DFT results

Task: estimate the vdW-DF2 result for chromium incorporated on the vanadium sublattice in orthorhombic SrV2O5 [Pmmn] (1-in-8 replacement).
Answer: net spin magnetic moment per cell 0.998 μ_B and largest single-site spin moment (m_max) 1.827 μ_B

Q: What does DFT-PBEsol give for silicon incorporated on the arsenic sublattice (site 2 of 3) in trigonal ordered AlP0.25As0.75 [P3m1] (1-in-12 replacement) (remark: doubtful: the moment doesn't fit the electron count, so bands are partly filled on this k-mesh)?
A: The net spin magnetic moment per cell is 0.555 μ_B and the largest single-site spin moment (m_max) is 0.112 μ_B.

Q: What does DFT (LDA) give for orthorhombic In3AsS2 [Immm]?
A: The computed band gap Eg is 0.00 eV.

Task: estimate the DFT-r2SCAN result for a sheet of Cu2Sb2Se5 [C2/m] (1 layer).
Answer: work function φ 5.55 eV

Q: What does DFT (LDA) give for the (110) surface of AgCu9 [P4/mmm] (7.3 Å film)?
A: The work function φ is 4.68 eV.

Q: What does DFT-PBEsol give for a (001) film of LaAlGe2 (about 7 Å thick (on the ordered crystal's own axes), with Co for the outermost Al)?
A: The mean NN distance is 2.545 Å, the height difference Δz between the highest and lowest atoms is 4.696 Å and the nearest-neighbour separation between a substitutional atom and the host film is 2.260 Å.

Task: estimate the HSEsol result for triclinic AuCuSn3 [P-1].
Answer: computed band gap Eg 0.00 eV

Q: What does r2SCAN+rVV10 give for trigonal Ge2Sb2Se5 [P-3m1]?
A: The computed band gap Eg is 0.32 eV.

Q: What does r2SCAN+D3(BJ) give for a neutral Te vacancy (site 2 of 5) in Hf2Pt3Se5Te5 [P1] (30-atom cell, from the pure elements)?
A: The E_form is 1.98 eV.

Q: What does r2SCAN+rVV10 give for hafnium incorporated on the lead sublattice (6-fold site) in minium (Pb3O4) (1-in-12 replacement)?
A: The substitution energy E_sub is -7.83 eV.

Q: What does DFT-PBEsol give for orthorhombic DyTi2In3Ga [Fmm2]?
A: The average nearest-neighbor distance around In (CN = 9) is 2.947 Å.

Task: estimate the DFT (LDA) result for Sr2IrRhO8 [C2] (remark: doubtful: it includes the strain energy of another functional's geometry).
Answer: mixing energy relative to SrIrO4 and SrRhO4 in the C2/c structure -24.44 meV per atom

Q: What does DFT-r2SCAN give for a neutral gallium-site vacancy in tetragonal BaPd3Ga4 [P4/mmm] (32-site supercell)?
A: The mean radial displacement of the defect's first coordination shell (positive outward) is 0.003 Å and the maximum host-atom displacement is 0.149 Å.

Task: estimate the DFT-r2SCAN result for a (001) slab of tetragonal RhCo [I4_1/amd] (12.9 Å thick film).
Answer: density of states N(E) averaged over approximately EF ± 0.2 eV 0.791 states/eV per atom, electron spin polarization in an energy window around EF -47.91 % and largest single-site spin moment (m_max) 2.270 μ_B

Q: What does DFT-r2SCAN give for a neutral indium-site vacancy (next to 4 As) in trigonal ordered In0.5Ga0.5P0.25As0.75 [P3m1] (32-site supercell)?
A: The computed E_gap (HOMO-LUMO) is 0.000 eV.

Task: estimate the SevenNet-0 (machine-learned potential) result for Ba2MgF6 [P-3m1].
Answer: formation energy per atom -3.72 eV/atom

Q: What does vdW-DF-C09 give for Ag substituting for Ta in KTaO3 [Pm-3m] (1 in 8) (remark: doubtful)?
A: The computed largest spacing between adjacent energy levels near the Fermi level is 0.892 eV.
Experiment gives undoped KTaO3 (perovskite, Pm-3m) a band gap of 3.5 eV.

Task: estimate the DFT-HSE06 result for Hf substituting for La in LaRu2AlO6 [Pmn21] (1 in 4).
Answer: density of states N(E) averaged over approximately EF ± 0.4 eV 0.177 states/eV per atom

Task: estimate the N12 result for monoclinic Mg2FeCu7In2 [P2_1] (middle one of the dopant pairs) (remark: doubtful: it includes the strain energy of another functional's geometry).
Answer: binding energy Eb of the defect pair (negative for attraction) -0.031 eV

Q: What does DFT-HSE06 give for hexagonal Sc3PtGa5 [P-62m]?
A: The density of states N(E) averaged over approximately EF ± 0.2 eV is 0.184 states/eV per atom.

Q: What does DFT-r2SCAN give for triclinic Ag3Au2In [P1]?
A: The volume is 18.0 A^3/atom.

Task: estimate the r2SCAN+rVV10 result for a (10-10) slab of trigonal Ni2Zn2Ge [P-3m1] (10.2 Å thick film).
Answer: density of states N(E) averaged over approximately EF ± 0.2 eV 0.411 states/eV per atom

Q: What does DFT-r2SCAN give for a (110) slab of monoclinic Ti6N5 [C2/m] (12.8 Å thick film)?
A: The mean NN distance is 2.004 Å, the extent of the slab's atomic coordinates along the surface normal is 11.84 Å and the shortest interatomic distance is 1.914 Å.

Q: What does DFT-PBEsol give for monoclinic CuSn2As3 [Cc]?
A: The formation energy per atom is -0.04 eV/atom.

Q: What does r2SCAN+SOC give for tetragonal MgAl2GeN4 [I-42m] (remark: doubtful: it includes the strain energy of another functional's geometry)?
A: The formation energy per atom is -1.15 eV/atom.

Task: estimate the DFT-r2SCAN result for a (11-20) slab of rhombohedral LaPdAuAg [R3m] (11.5 Å thick film).
Answer: specific surface energy 1.04 J/m^2

Q: What does PET-OMat-S (machine-learned potential) give for monoclinic NiCu2Sn4 [C2/m]?
A: The volume is 19.9 A^3/atom.

Task: estimate the DFT-r2SCAN result for hexagonal ZrAuCu [P-6m2].
Answer: volume 16.9 A^3/atom

Q: What does DFT (LDA) give for a neutral S vacancy (next to 2 Mo and 1 W) in a sheet of WMoS2Te2 (36-atom cell) (remark: doubtful)?
A: The VBM depth below vacuum is 4.39 eV.

Task: estimate the DFT-HSE06 result for neutral copper at an interstitial site in hexagonal Ca6FeN5 [P6_3/mcm] (24-site supercell).
Answer: density of states N(E) averaged over approximately EF ± 0.4 eV 0.140 states/eV per atom, electron spin polarization in an energy window around EF 97.18 %, net spin magnetic moment per cell 5 μ_B and largest single-site spin moment (m_max) 2.200 μ_B

Task: estimate the DFT-PBEsol result for a neutral nitrogen-site vacancy in rhombohedral Ti2PdN [R-3m] (relative to the pure elements, supercell of 28 atoms).
Answer: E_form 4.57 eV

Q: What does DFT-r2SCAN give for potassium incorporated on the strontium sublattice in orthorhombic SrH2O2 [Pnma] (1-in-8 replacement)?
A: The substitution energy E_sub is 5.52 eV.